DFT results

Q: What does optB86b-vdW on r2SCAN geometries give for Pd in solid solution in Re (P6₃/mmc) (remark: the same calculation in r2SCAN missed its lab check on differences between solutes)?
A: The equilibrium activation energy for diffusion by the vacancy mechanism, relative to its most stable site is 5.06 eV.